DFT results

HfFeC (P-62m) by DFT-r2SCAN -> states at Fermi level with spin-orbit coupling 0.30 per eV per atom, cohesive energy with spin-orbit coupling 6.36 eV/atom
NpOSe (P4/nmm) by DFT-r2SCAN -> states at Fermi level with spin-orbit coupling 0.05 per eV per atom
ScIrGa (Pnma) by DFT-r2SCAN -> states at Fermi level with spin-orbit coupling 0.50 per eV per atom
Ta3W2 (I4/mmm) by DFT-r2SCAN -> states at Fermi level with spin-orbit coupling 0.86 per eV per atom, cohesive energy with spin-orbit coupling 7.63 eV/atom
SrPtBi2 (Cmcm) by r2SCAN+rVV10 -> states at Fermi level with spin-orbit coupling 0.34 per eV per atom
CaPd5Au6 (Cmmm) by DFT-r2SCAN -> states at Fermi level with spin-orbit coupling 0.35 per eV per atom
BaAu8Bi3 (P3m1) by DFT-r2SCAN -> states at Fermi level with spin-orbit coupling 0.30 per eV per atom
LaY2Pt2 (P4/mbm) by DFT-r2SCAN -> states at Fermi level with spin-orbit coupling 0.90 per eV per atom, cohesive energy with spin-orbit coupling 5.47 eV/atom
ScMgAuIn (F-43m) by DFT-r2SCAN -> states at Fermi level with spin-orbit coupling 0.32 per eV per atom
MgHfCu2 (Fm-3m) by DFT-r2SCAN -> states at Fermi level with spin-orbit coupling 0.42 per eV per atom, cohesive energy with spin-orbit coupling 4.03 eV/atom
Ba4SnP (P4/mmm) by DFT-r2SCAN -> states at Fermi level with spin-orbit coupling 0.28 per eV per atom
CoIr2 (P-3m1) by DFT-r2SCAN -> states at Fermi level with spin-orbit coupling 1.11 per eV per atom, cohesive energy with spin-orbit coupling 5.77 eV/atom